Computed values

| compound | symmetry | case | theory | result |
|---|---|---|---|---|
| NiRhAl<sub>2</sub> | Fm-3m | - | DFT-HSE06 | heat of formation -1.0 eV/atom |
| MgZrIrAl | F-43m | with the lattice vectors of MgZrIrIn | DFT (LDA) | computed min. direct gap 1.276 eV |